monoclinic As3Ga7P3Sb (Cm, no. 8), Sb_As^{0} center (site 3 of 3), 42-atom supercell; hybrid DFT (HSE06); theoretical largest eigenvalue gap in the neighborhood of the Fermi level: 0.611 eV; theoretical energy separation between the highest filled and lowest empty states: 0.611 eV
trigonal Au3FrSe2 (P-3m1, no. 164), Mg_Au center, 1/18 substitution; DFT-PBEsol; theoretical largest eigenvalue gap in the neighborhood of the Fermi level: 1.366 eV; theoretical energy separation between the highest filled and lowest empty states: 0.000 eV
BaLaAgS3 (Cmcm), Br substituting for S (5-fold site), 1 in 18; hybrid DFT (HSE06); theoretical largest eigenvalue gap in the neighborhood of the Fermi level: 2.550 eV; theoretical energy separation between the highest filled and lowest empty states: 0.000 eV
monoclinic Bi3S3SbTe3 (Cm, no. 8), I_S center (next to 3 Bi), 1/9 substitution; HSE06+D3(BJ); theoretical largest eigenvalue gap in the neighborhood of the Fermi level: 0.703 eV; theoretical energy separation between the highest filled and lowest empty states: 0.000 eV
monoclinic AgKMgS2 (P2/c, no. 13), O_i^{0} center, 40-atom supercell; DD-r2SCANH; theoretical largest eigenvalue gap in the neighborhood of the Fermi level: 4.315 eV; theoretical energy separation between the highest filled and lowest empty states: 4.315 eV
Ba4AsSe2Cl (P2/m), Te substituting for As, 1 in 4; mBEEF; theoretical largest eigenvalue gap in the neighborhood of the Fermi level: 1.100 eV; theoretical energy separation between the highest filled and lowest empty states: 0.000 eV
CaSc2O4 (I41/amd), S substituting for O, 1 in 16; hybrid DFT (HSE06); theoretical largest eigenvalue gap in the neighborhood of the Fermi level: 4.580 eV; theoretical energy separation between the highest filled and lowest empty states: 4.580 eV
tetragonal ordered BeGe0.5Si0.5P2 (I-4, no. 82), Sb_P center, 1/16 substitution; hybrid DFT (HSE06); theoretical largest eigenvalue gap in the neighborhood of the Fermi level: 1.332 eV; theoretical energy separation between the highest filled and lowest empty states: 1.332 eV